| Formula | Case | Method | Remark | Log10 of the prefactor of the reaction from the adsorbed state in s⁻¹ (250 °C) | Log10 of the rate constant of the reaction from the adsorbed state in s⁻¹ (250 °C) |
|---|---|---|---|---|---|
| amorphous SiO2 film surface with an areal OH density of 4.1/nm² | reaction O-H* + Si(nBu)(OH)3 → O-Si(nBu)(OH)2* + H2O (Si(nBu)(OH)3 = butyltrihydroxysilane), 1.45 nm² cell, gas at 10 Pa | transition-state theory on r2SCAN+rVV10 | this method missed its lab check on sticking probabilities; one patch of a glass that a learned potential made; the slab has a lower form; with estimated vibrations | 12.2 | 1.2 |